Calculated properties

Task: estimate the r2SCAN+rVV10 result for the reaction HfCl4 → HfCl3* + Cl* (dissociative adsorption) on Mo(110) with an ordered (2×1) O adlayer in triply coordinated sites at θ = 1/2 (1.12 nm² surface cell) (remark: not checked against measurements).
Answer: reaction energy at the most stable site found, from separated reactants to product -2.98 eV

Q: What does rev-vdW-DF2 give for Ta(C2H5)I4(a) → Ta(C2H4)I4(a) + H(a) on the Al-terminated (110) face of Al3Ta (remark: this method puts whole depositions too far uphill)?
A: The ΔrE for separately adsorbed species is 0.45 eV.

Q: What does RPBE//rev-vdW-DF2 give for the elementary step CH3CHNCH3* → CH3CNCH3* + H* at the Al/Sc-terminated (111) surface of Al3Sc (remark: not checked against measurements)?
A: The ΔrE for separately adsorbed species is -0.03 eV.

Q: What does RPBE//rev-vdW-DF2 give for the reaction SiH3CH3* → CH3* + SiH3* on Si-terminated IrSi(011) (axes b < a < c) (remark: not checked against measurements)?
A: The ΔrE for separately adsorbed species is -1.30 eV.

Task: estimate the rev-vdW-DF2 result for CH3CH2CH(a) → CH3CH2C(a) + H(a) on the Al-terminated (100) face of RuAl (remark: not checked against measurements).
Answer: ΔrE for separately adsorbed species 0.72 eV

Task: estimate the optB88-vdW//rev-vdW-DF2 result for the reaction Zn(iPr-amd)(C2H5)* → Zn(C2H5)* + iPr-amd* on Cu(111) (iPr-amd: N,N'-diisopropylacetamidinate) (remark: this method puts whole depositions too far uphill).
Answer: ΔrE for separately adsorbed species -0.17 eV

Task: estimate the RPBE//r2SCAN+rVV10 result for the reaction H* + H* → H2(g) (recombinative desorption) at facing atoms of two dimer rows (Si-H and Ge-H) on otherwise clean silicon (001)-(2×1) surface (2.36 nm² surface cell) (remark: not checked against measurements; a bare dimer is flat rather than buckled in some state; a state with two lone dangling bonds may have a lower, spin-polarized form).
Answer: overall reaction energy, products separated 0.79 eV

Task: estimate the ωB97M-V//r2SCAN+rVV10 result for the reaction O-[C4H12NSi]* + MoCp2H2 → O-MoH(C5H5)2* + [C4H12NSi]H (MoCp2H2 = bis(cyclopentadienyl)dihydridomolybdenum) at a full inhibitor layer of bis(dimethylamino)dimethylsilane (bound by SiMe2(NMe2)2 + H* → SiC4H12N* + C2H7N; 1.8 per nm²), less one molecule per cell, on a-Al2O3 slab with 7.2 surface OH per nm² (1.11 nm² supercell) (remark: not checked against measurements; one patch of a glass that a learned potential made; the slab has a lower form).
Answer: energy of the adsorbed products relative to the separated reactants 1.47 eV and reaction energy including product desorption, relative to the separated reactants 1.98 eV